FePO4 (I-4), start: r²SCAN
functional: spin-polarised G0W0 from r2SCAN (with PBEsol+U's spin-orbit coupling added)
E_g (r²SCAN+G₀W₀+SOC): 5.07 eV
exchange splitting of the conduction band edge from G0W0 on top of r2SCAN including spin-orbit coupling: 0.00 eV
energy of the lowest unoccupied d level above the conduction band minimum (G0W0 on r2SCAN, with SOC): 0.00 eV

rhombohedral CdMn3O4 (R-3m), start: r²SCAN
functional: spin-polarised G0W0 from r2SCAN (with PBEsol+U's spin-orbit coupling added)
E_g (r²SCAN+G₀W₀+SOC): 1.49 eV
exchange splitting of the conduction band edge from G0W0 on top of r2SCAN including spin-orbit coupling: 0.00 eV
energy of the lowest unoccupied d level above the conduction band minimum (G0W0 on r2SCAN, with SOC): 3.05 eV